First-principles data

Task: estimate the HSE06 result for near-interfacial H_i defect in an a-ZrO2/a-Al2O3 stack (4.7 Å from interface 2 in a-Al2O3, bonded to 1 O for q = +1 and to 2 Al for q = -1) (remark: one site in one model; its depth differs with its charge; this method missed its lab check).
Answer: thermodynamic charge-state transition energy (+1/-1) measured from the valence band top of amorphous ZrO2 3.87 eV, energy from the +1/-1 transition level up to the amorphous ZrO2 CBM 1.19 eV, thermodynamic charge-state transition energy (+1/-1) measured from the valence band top of amorphous Al2O3 3.63 eV and energy from the +1/-1 transition level up to the amorphous Al2O3 CBM 1.81 eV